With TPSS, we obtain for defect chalcopyrite HgGa2Se4 in I-4 (+2% biaxial strain in the (001) plane, other dimensions held) a calculated energy gap of 1.05 eV. In experiments on unstrained HgGa2Se4 (I-4), the band gap is 1.95 eV (single crystal, photoelectric measurements).
With rVV10+U, we obtain for Pb2ZrTiO6 in Pmm2, No. 25 a G_VRH of 33.39 GPa, a Hill-averaged Young's modulus of 90.60 GPa, a ν (Hill average) of 0.356, a longitudinal sound speed in the polycrystalline material of 4.440 km/s and a polycrystalline shear wave velocity of 2.097 km/s. In the lab, PbZr0.5Ti0.5O3 (alloy) shows a shear modulus of 30 GPa (ceramic, sample possibly porous).
With LDA, we obtain for InGaO3 in R32 a formation enthalpy of -2.03 eV/atom.
Calculations on LaYAl2O6 in P-3m1 with SevenNet-0 (machine-learned potential) (remark: without LO-TO splitting) yield a maximum zone-center phonon frequency (no LO-TO splitting) of 857 cm-1.
With PBE, we obtain for YScTa2O8 in P2, No. 3 (-0.8% biaxial strain in the (001) plane) a calculated smallest valence-to-conduction band gap at the same k-point of 4.316 eV.
With HSE06@PBE, we obtain for Y2SiWO8 in I-4 (+1.5% uniaxial strain along [001]) a calculated energy gap of 4.71 eV.
With SevenNet-0 (machine-learned potential), we obtain for HgZn3O4 in P3m1, No. 156 an elastic stiffness constant C44 of 18.46 GPa, a ν (Hill average) of 0.397, a longitudinal sound speed in the polycrystalline material of 4.606 km/s, a polycrystalline shear wave velocity of 1.906 km/s and a Debye temperature from elastic constants of 268.4 K.
With GFN1-xTB (tight binding), we obtain for MoSSe in P-6m2, No. 187 (P-6m2 order with 35% unlike pairs) (remark: doubtful: it relaxed to a cell whose proportions differ from the given one's by over 8%) a volume per atom of 19.0 Å3/atom.